formula & symmetry & theory & result \\
\hline
CsCeSeS & P-6m2, no. 187 & r²SCAN+rVV10 & zz component of the Se electric-field-gradient tensor in its principal axis system 0.88 ×10²¹ V/m²; quadrupole asymmetry parameter for selenium 0.00; zz component of the S electric-field-gradient tensor in its principal axis system 0.066 ×10²¹ V/m²; quadrupole asymmetry parameter for sulfur 0.00; absolute value of eQV_zz/h at the sulfur nucleus 0.111 MHz; highest zero-field quadrupole resonance frequency of the S nuclei 0.056 MHz \\
Ti2NbC3 & Pnma & r2SCAN meta-GGA & C11 556 GPa; C12 128 GPa; C13 158 GPa; C22 591 GPa; C23 131 GPa; C33 553 GPa \\
YCu8In3 & R3m & r2SCAN meta-GGA & partial DOS of Y 4d states at E$_F$ per eV and Y atom 0.26; partial DOS of Cu 3d states at E$_F$ per eV and Cu atom 0.061; partial DOS of In 5s states at E$_F$ per eV and In atom 0.047; partial DOS of In 5p states at E$_F$ per eV and In atom 0.27 \\
PdPtSb & Pnma, no. 62 & r2SCAN meta-GGA & mean atomic volume 18.4 Å^3/atom \\
Ca$_4$In$_5$Ga$_2$ & P2/m, no. 10 & r2SCAN meta-GGA & mean atomic volume 26.1 Å^3/atom \\
MgFe6Ga6 & Immm & r2SCAN meta-GGA & incompressibility 117 GPa \\
Sc$_2$Au$_4$ZnSn & R-3m, no. 166 & r2SCAN meta-GGA & 3d-projected electron count per Sc site in the occupied bands 2.0; scandium 3d band centre (filled states only, Fermi level at zero) -2.65 eV; 5d-projected electron count per Au site in the occupied bands 9.7; gold 5d band centre (filled states only, Fermi level at zero) -5.10 eV; 3d-projected electron count per Zn site in the occupied bands 10; zinc 3d band centre (filled states only, Fermi level at zero) -7.61 eV \\
Pb$_4$CrSb$_3$O$_{13}$ & R3m, no. 160 & r²SCAN+U & computed electronic band gap 1.04 eV \\